Compound, Symmetry, System, Theory, Remark, Result
Ge, Fd-3m, "As on Ge's site at the Lomer edge dislocation, Burgers vector 1/2⟨110⟩, line along ⟨110⟩, glide plane (001), core structure: 5/7 ring, one defect per 16.1 Å of line", DFT (r2SCAN), this method missed its lab check in Si; the clean dislocation would itself be charged; the crystal between the cell's cores is strongly sheared, binding energy to the dislocation in charge state +1 (positive = attractive) 0.44 eV
W(CO)4·py(g) → W(CO)4(g) + py(g), -, py: pyridine, r2SCAN-D4//ωB97X-D3(BJ), not checked against measurements, 0 K bond dissociation energy 1.82 eV
"aqueous cleavage of the Si-O bond of Si-OH at a corner of the cage Si4O6, whose other corners bear H (a cluster model of SiO2) by water (helped by H3PO4)", -, "with 3 extra explicit water molecules and 1 M etchant, via an associative route", ωB97M-V/C-PCM//B3LYP-D4, this method missed its lab check; a structure keeps a stray imaginary mode, largest free energy barrier at 25 °C measured from the reactants or any preceding minimum 66.6 kJ mol⁻¹; common logarithm of the transition-state theory (TST) rate per bond per second in 1 molar etchant at 25 °C 1.1
"Cd(OH)(H2O)2-TeH + H2O2 reaction in water (Cd–Te bond oxidation, cluster model of CdTe)", -, "3 further explicit waters, etchant at 1 mol/L, a second alternative to the lowest path found, multistep oxidation", LC-ωPBE-D3(BJ)/SMD//B3LYP-D4, "this method missed its lab check; rough, as a constrained structure stands in for a saddle; the metal has fewer neighbors than in many solids, so may react far more easily than its film; the metal may hold too few waters; ωB97M-V's barriers on metals are below measured ones", largest free energy barrier at 25 °C measured from the reactants or any preceding minimum 132.5 kJ mol⁻¹